Calculated properties

Within GGA-PBEsol, a (100)-oriented VCoAg surface [Imm2] (7.5-Å-thick slab) (remark: doubtful) is found to have a density of states within about 0.2 eV of the Fermi level of 1.080 states/eV per atom.
a (001)-oriented rocksalt hafnium mononitride surface (11.3-Å-thick slab) was studied in r2SCAN meta-GGA, where its work function equals 2.2 eV. Measurements on HfN (Fm-3m) find a work function of 3.7 eV.